Calculated properties

According to PET-OMat-S (machine-learned potential), trigonal titanium cobalt palladium silicide TiCo2PdSi5 [#156] has a bulk modulus K of 150 GPa. At the SevenNet-l3i5 (machine-learned potential) level, Ni2PdCuSn4 [P-3m1] shows a bulk modulus K of 97 GPa. According to SevenNet-0 (machine-learned potential), tetragonal intermetallic Mg4IrCu3 [#123] has a bulk modulus K of 87 GPa. According to PET-OMat-S (machine-learned potential), tetragonal uranium copper antimonide U2Cu4Sb5 [#139] has a bulk modulus K of 77 GPa. At the PBEsol level, orthorhombic lead tin sulfide Pb3SnS4 [#65] shows a bulk modulus K of 60 GPa. According to PBEsol, rhombohedral Li2SiWO6 [#146] has a bulk modulus K of 103 GPa. At the LDA level, full-Heusler TiFe2Ge shows a bulk modulus K of 252 GPa. According to r2SCAN, orthorhombic cesium platinum antimonide Cs2PtSb2 [#63] has a bulk modulus K of 16 GPa. According to PET-OMAD-S (machine-learned potential), tetragonal lanthanum zirconium nitride La4ZrN5 [#87] has a bulk modulus K of 143 GPa. According to SevenNet-0 (machine-learned potential), monoclinic intermetallic Mo3Ni2AgAl15 [#8] has a bulk modulus K of 111 GPa. At the PBEsol level, monoclinic strontium zirconium tin oxide Sr2ZrSnO6 [#12] (lattice fixed to that of Sr2ZrTiO6) shows a bulk modulus K of 202 GPa. According to MACE-MPA-0 (machine-learned potential), monoclinic intermetallic CoInCu4 [#6] has a bulk modulus K of 119 GPa. According to PBEsol, cubic yttrium gallium oxide YGaO3 [#221] has a bulk modulus K of 201 GPa. According to MACE-MPA-0 (machine-learned potential), orthorhombic intermetallic VIrCoNi [#47] has a bulk modulus K of 263 GPa. According to MACE-MPA-0 (machine-learned potential), tetragonal lanthanum nickel gallium silicide La2Ni4GaSi3 [#115] has a bulk modulus K of 100 GPa. According to MACE-MPA-0 (machine-learned potential), monoclinic Ag2YGaGeO6 [#5] has a bulk modulus K of 90 GPa. At the r2SCAN level, cubic SrGeBr6 [#225] shows a bulk modulus K of 20 GPa. According to PET-OMAD-S (machine-learned potential), monoclinic intermetallic NbTa4PtAl2 [#6] has a bulk modulus K of 179 GPa. According to r2SCAN, tetragonal GdSbO4 [#88] (remark: doubtful: the cell is unstable against strain in DFT) has a bulk modulus K of 139 GPa. At the PET-OMat-S (machine-learned potential) level, monoclinic intermetallic Ru4Pt2NiAl7 [#12] shows a bulk modulus K of 191 GPa. According to MACE-MPA-0 (machine-learned potential), orthorhombic hafnium germanide Hf3Ge4 [#63] has a bulk modulus K of 126 GPa. According to PBEsol, cubic intermetallic CdAl7 [#225] has a bulk modulus K of 75 GPa. According to PBEsol, tetragonal SrCaIn2Al2Te8 [#89] has a bulk modulus K of 27 GPa. According to r2SCAN, cubic intermetallic RhZn7 [#225] has a bulk modulus K of 122 GPa. At the PBEsol level, ZrAg3S4 [P-43m] shows a bulk modulus K of 27 GPa. At the PET-OMAD-S (machine-learned potential) level, W11Ru [Immm] shows a bulk modulus K of 297 GPa. At the HISS level, Sc2PdGa2 [P4/mbm] shows a bulk modulus K of 104 GPa. At the PBEsol level, tetragonal intermetallic FeAg12In3 [#123] shows a bulk modulus K of 110 GPa. At the SevenNet-l3i5 (machine-learned potential) level, cubic sodium silver titanium telluride NaAg3TiTe4 [#215] shows a bulk modulus K of 28 GPa. According to MACE-MPA-0 (machine-learned potential), tetragonal YSb2O4Cl [#123] has a bulk modulus K of 81 GPa. At the PET-MAD-S 1.6 (machine-learned potential) level, orthorhombic magnesium cadmium selenide MgCdSe2 [#38] (lattice fixed to that of MgCdTe2) shows a bulk modulus K of 11 GPa. According to PBEsol, monoclinic intermetallic NbTa4Mo [#12] has a bulk modulus K of 212 GPa.